According to r²SCAN, the neutral point defect Ga_V in trigonal VMo3Ga2C2 in #156 (32 atoms per supercell) has an electronic density of states near the Fermi level (within about 0.4 eV) of 0.539 states/eV per atom.

At the r²SCAN level, Fe substituting for Co in TiCo2P2 in P-3m1 (25% Fe) shows an electronic density of states near the Fermi level (within about 0.4 eV) of 0.733 states/eV per atom.

According to OFR2, the point defect Sn_Al (13-fold site) in trigonal IrAl2 in #157 (substitution level 1/36) has an electronic density of states near the Fermi level (within about 0.4 eV) of 0.239 states/eV per atom.

At the r2SCAN+D3(BJ) level, Bi10Te3 in R-3m shows an electronic density of states near the Fermi level (within about 0.4 eV) of 0.148 states/eV per atom.

At the r²SCAN level, the point defect Sn_Sb in hexagonal Ca2Pd3Sb in #194 (substitution level 1/6) shows an electronic density of states near the Fermi level (within about 0.4 eV) of 0.470 states/eV per atom.

According to LDA, the neutral point defect H_i in rhombohedral Pt3Ag5 in #166 (32 atoms per supercell) has an electronic density of states near the Fermi level (within about 0.4 eV) of 0.408 states/eV per atom.

At the HSE level, tetragonal Mn3GeC in #140 (remark: doubtful: the result may owe much to the strain of another method's geometry) shows an electronic density of states near the Fermi level (within about 0.4 eV) of 0.292 states/eV per atom, a spin polarization around the Fermi energy of -8.64 % and a largest on-site spin moment of 3.192 μB.

According to LAK, Mo substituting for Cr in HfCrAl6 in P4/mmm (1 in 4) has an electronic density of states near the Fermi level (within about 0.4 eV) of 0.292 states/eV per atom, a spin polarization around the Fermi energy of -16.47 %, a net spin magnetisation per cell of 8.507 μB and a largest on-site spin moment of 3.114 μB.

According to HSE, the neutral point defect H_i in hexagonal Ti2PBi in #194 (32 atoms per supercell) has an electronic density of states near the Fermi level (within about 0.4 eV) of 0.326 states/eV per atom.

At the HSE level, the neutral point defect La_i in orthorhombic LaPd4Al in #65 (36 atoms per supercell) shows an electronic density of states near the Fermi level (within about 0.4 eV) of 0.361 states/eV per atom.

According to HSE, the point defect Ca_La (8-fold site) in hexagonal La5CuBi3 in #193 (substitution level 1/20) (remark: doubtful: the cells may differ in a second way, such as a distortion that only some of them made, so their differences needn't come from the stated change) has an electronic density of states near the Fermi level (within about 0.4 eV) of 0.798 states/eV per atom.

According to SCAN+rVV10, the neutral point defect V_Rh (8-fold site) in tetragonal Ru2Rh3CoAl6 in #139 (24 atoms per supercell) has an electronic density of states near the Fermi level (within about 0.4 eV) of 0.293 states/eV per atom.

According to HSE, the neutral point defect V_Co (6-fold site) in trigonal HfCoAl in #157 (27 atoms per supercell) has an electronic density of states near the Fermi level (within about 0.4 eV) of 0.421 states/eV per atom.

According to BEEF-vdW, the point defect Ni_Pt in monoclinic RuPt in #12 (substitution level 1/18) has an electronic density of states near the Fermi level (within about 0.4 eV) of 1.055 states/eV per atom.

According to GGA-PBEsol, rhombohedral Sc2GeTe in #166 has an electronic density of states near the Fermi level (within about 0.4 eV) of 0.246 states/eV per atom.

At the GGA-PBEsol level, Fe6InGe in P4/mmm shows an electronic density of states near the Fermi level (within about 0.4 eV) of 0.695 states/eV per atom, a spin polarization around the Fermi energy of -52.61 % and a largest on-site spin moment of 2.399 μB.

According to LDA, hexagonal HfPdZn4 in #191 has an electronic density of states near the Fermi level (within about 0.4 eV) of 0.353 states/eV per atom.

According to HSE, Ge substituting for As (site 1 of 2) in Y8SiAs4S3 in R-3m (1 in 8) has an electronic density of states near the Fermi level (within about 0.4 eV) of 0.181 states/eV per atom.

At the HSE12s level, triclinic Ti2Sn3SSe9 in #1 shows an electronic density of states near the Fermi level (within about 0.4 eV) of 0.199 states/eV per atom.

According to HSE, monoclinic CaRhZn in #12 has an electronic density of states near the Fermi level (within about 0.4 eV) of 0.370 states/eV per atom.

According to r²SCAN, Zr3GaN in Cmcm has an electronic density of states near the Fermi level (within about 0.4 eV) of 0.543 states/eV per atom.

At the GGA-PBEsol level, the point defect Zn_Au (next to 2 Ni and 6 Sn) in trigonal Ni2Au3CuSn6 in #162 (substitution level 1/9) shows an electronic density of states near the Fermi level (within about 0.4 eV) of 0.399 states/eV per atom.

According to HSE, the point defect In_Pd (next to 8 Pd and 4 Sc) in tetragonal LaScPd6 in #123 (substitution level 1/24) has an electronic density of states near the Fermi level (within about 0.4 eV) of 0.169 states/eV per atom.

At the GGA-PBEsol level, the neutral point defect V_O in tetragonal ZnMnAsO in #99 (32 atoms per supercell) (remark: doubtful) shows an electronic density of states near the Fermi level (within about 0.4 eV) of 0.348 states/eV per atom.